{"formula": "Heusler Co2FeGe", "sg": "Fm-3m, cubic", "xc": "r2SCAN", "average Fermi velocity [10⁵ m/s]": 9.795, "maximum local spin moment [μB]": 3.106}
{"formula": "hexagonal NbP", "sg": "P63/mmc, hexagonal", "case": "NiAs-type input structure", "xc": "AM05", "remark": "doubtful", "average Fermi velocity [10⁵ m/s]": 3.105}
{"formula": "tetragonal EuNaTl2", "sg": "P4/mmm, tetragonal", "xc": "PBEsol", "remark": "doubtful", "average Fermi velocity [10⁵ m/s]": 4.147, "degree of spin polarisation around E_F [%]": 13.76}
{"formula": "tetragonal Bi2CaSn", "sg": "P4/mmm, tetragonal", "xc": "LDA", "remark": "doubtful", "average Fermi velocity [10⁵ m/s]": 7.665}